| crystal | symmetry | theory | remark | formation energy [eV/atom] | lab value |
|---|---|---|---|---|---|
| ordered CdS0.25Se0.5Te0.25 | #115 | mBEEF | - | -0.65 | - |
| ordered Ge2.5Sn1.5C3 | #8 | WC | doubtful: it includes the strain energy of another functional's geometry | 0.71 | - |
| Sr3S2Se | #164 | DFT (PBEsol) | - | -2.15 | - |
| V2PdC | R3m | RPA@PBEsol | doubtful: it includes the strain energy of another functional's geometry | -0.45 | - |
| Mo2CuRh | #123 | DFT (PBEsol) | - | 0.06 | - |
| Ga2B3P5 | #44 | DFT-LDA | doubtful: it includes the strain energy of another functional's geometry | -0.29 | - |
| Zr2Si3C5 | #44 | PET-OMat-S (machine-learned potential) | - | -0.13 | - |
| Mg5Y3 | #139 | vdW-DF2 | - | -0.09 | - |
| MgHg2BeTe4 | #115 | DFT (r2SCAN) | - | -0.43 | - |
| AlAsO4 | F-43m | DFT (r2SCAN) | - | -2.15 | AlAsO4 (P3121): formation enthalpy -1431.1 kJ/mol (298.15 K) |
| Sc2VAlN | #123 | hybrid DFT (HSE06) | doubtful: it includes the strain energy of another functional's geometry | -1.05 | - |
| Ni2CuGa3 | P-3m1 | DFT (r2SCAN) | - | -0.25 | - |
| Ba3S2Te | #164 | DFT (r2SCAN) | - | -2.31 | - |
| RuCu2 | #71 | WC | doubtful: it includes the strain energy of another functional's geometry | 0.32 | - |
| TiMoInC | P63mc | LAK | - | -0.43 | - |
| ScHfN2 | #166 | LAK | doubtful: it includes the strain energy of another functional's geometry | -2.03 | - |
| Ba2Al | #139 | DFT-LDA | doubtful: it relaxed to a cell whose proportions differ from the given one's by over 8% | -0.18 | - |
| Fr3At2IBr3Cl3 | #8 | AM05 | doubtful: it includes the strain energy of another functional's geometry | -1.10 | - |
| Cd4SbAsCl2 | #82 | DFT (r2SCAN) | - | -0.54 | - |
| AlPSiSe | #156 | r2SCAN+D4 | - | -0.48 | - |
| ZrTe4 | #124 | DFT (PBEsol) | - | -0.59 | - |
| ordered Mg1.5Zn0.5Au | #65 | AM05 | doubtful: it includes the strain energy of another functional's geometry | -0.42 | - |
| MgAg2SnSSe3 | #8 | DFT (r2SCAN) | - | -0.60 | - |
| SrCaGe | #216 | DFT (PBEsol) | - | -0.56 | - |